Simulation summary

SevenNet-0 (machine-learned potential) run on Ge5Se7 (C2/m), +1% uniaxial strain along [100] finished: strain energy E_s = 0.217 meV per atom, uniaxial stress (tension positive) = 0.276 GPa
PET-OMat-S (machine-learned potential) run on ordered In0.6Ga0.4P0.4As0.6 (Imm2), -3.6% biaxial strain in the (010) plane finished: strain energy E_s = 25.62 meV per atom, mean biaxial stress (tension positive) = -4.433 GPa
PET-MAD-S 1.6+D3(BJ) (machine-learned potential) run on Sc2H2FBr3 (P3m1), +2.25% shear strain between [11-20] and [0001] finished: strain energy E_s = 0.221 meV per atom, shear stress component = 0.205 GPa
PET-OMat-S (machine-learned potential) run on SrFeCr2O8 (P-3m1), -2% uniaxial strain along [11-20] finished: strain energy E_s = 1.401 meV per atom, uniaxial stress (tension positive) = -1.393 GPa